Simulation summary

Compound	Space group	Case	Method	Result
Sc3SiTe2	C2/m	-	PET-MAD-S 1.6 (machine-learned potential)	frequency of the highest optical mode at Γ in the computed cell 345.1 cm⁻¹
BaCa5Sr2Ta4O18	P-6	-	r2SCAN meta-GGA	frequency of the highest optical mode at Γ in the computed cell 807.2 cm⁻¹
HgZn3SeTe2S	Pm	-	HSE06 hybrid DFT	frequency of the highest optical mode at Γ in the computed cell 285.1 cm⁻¹; mixing energy relative to HgZn3SeTe3 and HgZn3SeS3 in the Pmm2 structure 17.39 meV/atom
CaZnMo2O8	I-4	-	GGA-PBEsol	frequency of the highest optical mode at Γ in the computed cell 864.6 cm⁻¹
Cd2Zn2STe2Se	Pm	-	HSE06 hybrid DFT	frequency of the highest optical mode at Γ in the computed cell 265.4 cm⁻¹; mixing energy relative to Cd2Zn2STe3 and Cd2Zn2SSe3 in the Amm2 structure 14.94 meV/atom
KRbSr2Bi2	P4mm	-	SG4	frequency of the highest optical mode at Γ in the computed cell 143.9 cm⁻¹; mixing energy relative to RbSrBi and KSrBi in the P4/nmm structure 0.948 meV/atom
BaSrPI	R3m	-	r2SCAN meta-GGA	frequency of the highest optical mode at Γ in the computed cell 227.5 cm⁻¹
Ag2HfBr2Cl4	C2/m	-	rVV10	frequency of the highest optical mode at Γ in the computed cell 286.8 cm⁻¹; mixing energy relative to Ag2HfCl6 and Ag2HfBr6 in the P-31m structure -1.798 meV/atom
wurtzite BeS	P63mc	-	r2SCAN meta-GGA	frequency of the highest optical mode at Γ in the computed cell 609.5 cm⁻¹
CaCoOS	Cmc21	+3% shear strain between [010] and [100]	SevenNet-l3i5 (machine-learned potential)	frequency of the highest optical mode at Γ in the computed cell 413.2 cm⁻¹; strain energy Es 1.232 meV/atom; stress in shear 0.779 GPa
InGa2BAsP3	Cm	-	GFN1-xTB (tight binding)	frequency of the highest optical mode at Γ in the computed cell 575.3 cm⁻¹; mixing energy relative to InGa2BAs4 and InGa2BP4 in the Cm structure -3.834 meV/atom
CsNaTe	P4/nmm	-	PET-MAD-S 1.6 (machine-learned potential)	frequency of the highest optical mode at Γ in the computed cell 179.9 cm⁻¹
lead hafnate	C2/m	-	HSE06 hybrid DFT	frequency of the highest optical mode at Γ in the computed cell 634.8 cm⁻¹
MgYPdSi2	F222	-	PET-OMAD-S (machine-learned potential)	frequency of the highest optical mode at Γ in the computed cell 476.0 cm⁻¹
TlCdInI3Br3	P1	-	HSE06 hybrid DFT	frequency of the highest optical mode at Γ in the computed cell 161.8 cm⁻¹; mixing energy relative to TlCdInBr6 and TlCdInI6 in the P312 structure 1.869 meV/atom
LaLuAg2O2	Imma	-	MACE-MPA-0 (machine-learned potential)	frequency of the highest optical mode at Γ in the computed cell 536.0 cm⁻¹
HfRh3	R-3m	-	SevenNet-0 (machine-learned potential)	frequency of the highest optical mode at Γ in the computed cell 157.6 cm⁻¹
Na2SnZrS4	P2/m	-	BEEF-vdW	frequency of the highest optical mode at Γ in the computed cell 290.3 cm⁻¹
AlBiO3	C2/m	-	r2SCAN meta-GGA	frequency of the highest optical mode at Γ in the computed cell 658.0 cm⁻¹
VCr3B2	Fmm2	-	PET-OMat-S (machine-learned potential)	frequency of the highest optical mode at Γ in the computed cell 637.4 cm⁻¹
RbAsF4	C2	-	r2SCAN meta-GGA	frequency of the highest optical mode at Γ in the computed cell 647.1 cm⁻¹
CaScPO	Pmma	-	GGA-PBEsol	frequency of the highest optical mode at Γ in the computed cell 534.1 cm⁻¹
CdTlCl	P4/nmm	-	PET-OMat-S (machine-learned potential)	frequency of the highest optical mode at Γ in the computed cell 96.55 cm⁻¹
PbGeP2	I-42d	-	HSE06 hybrid DFT	frequency of the highest optical mode at Γ in the computed cell 388.5 cm⁻¹